r2SCAN+rVV10 run on MoOCl4 on Ir(111) bearing a (2×2) quarter layer of O at fcc sites, non-dissociative adsorption, θ = 0.98 nm⁻² (remark: at best metastable, as a reacted form is lower in r2SCAN+rVV10) finished: shortest Cl(adsorbate)-Ir(surface) bond length = 2.41 Å, shortest O(adsorbate)-Ir(surface) bond length = 2.13 Å, shortest Mo(adsorbate)-O(surface) bond length = 2.05 Å, largest Δr(Mo–Cl) upon adsorption = 0.350 Å, largest Δr(Mo–O) upon adsorption = 0.097 Å